compound; space group; functional; result
trigonal Pt2Ag intermetallic; P-3m1, trigonal; rMS-RPBEl; computed band gap 0.00 eV
Ba2FeRuO6; Fm-3m; r2SCAN; magnetic moment 0.80 μ_B/atom